Computed values

r2SCAN predicts that lutetium aluminum oxide (Lu₃AlO₆) (R3̄) has a strain at ultimate tensile strength (UTS) of 20 % and a c-axis ideal tensile strength σ_ideal of 28.2 GPa.